1. clean AlAs(110) surface, neutral Sb atom on As's site, 1.36 nm² cell: r2SCAN+rVV10 average length of the bonds to the host lattice formed by antimony in the topmost atomic plane 2.64 Å, average antimony–host bond length (antimony in the second atomic layer) 2.61 Å, average Sb–host bond length for Sb in the third atomic layer 2.62 Å, mean Sb-host bond length in the third subsurface layer 2.60 Å, mean Sb-host bond distance (Sb in the 6th atomic layer) 2.60 Å